According to r2SCAN shifted to the HSE06 gap, PrNdCu2O2S2 in P4mm, tetragonal (remark: 4f levels left out) has a photon energy at which the direct absorption coefficient reaches 1 μm⁻¹ of 2.94 eV, a calculated optical absorption onset relative to E_g of 0.06 eV, a photon energy at which the direct absorption coefficient reaches 10 μm⁻¹ of 3.70 eV, an α_dir(589 nm) of 0.00 per μm and an ideal PCE at 0.5 μm absorber thickness (direct transitions only) of 5.0 %.
At the r2SCAN shifted to the HSE06 gap level, sodium terbium tungsten oxide (Na5TbW4O16) in I4_1/a, tetragonal (remark: 4f levels left out) shows a photon energy at which the direct absorption coefficient reaches 1 μm⁻¹ of 6.31 eV, a calculated optical absorption onset relative to E_g of 0.11 eV, a photon energy at which the direct absorption coefficient reaches 10 μm⁻¹ of 6.40 eV, an α_dir(589 nm) of 0.00 per μm and an ideal PCE at 0.5 μm absorber thickness (direct transitions only) of 0.0 %.